* aluminum rhodium sulfide AlRh2S4 (#12), (100) surface: the study of adsorption in HSE06 (starting from r²SCAN+rVV10's structures) HSE06-calculated hydrogen adsorption energy ΔE_H -0.90 eV, HSE06-calculated sulfur adsorption energy ΔE_S -0.63 eV, E_ads(H) − E_ads(S) (HSE06) -0.28 eV
* calcium antimonide Ca4Sb3 (#220): DFT-r2SCAN volume per atom 30 Å³/atom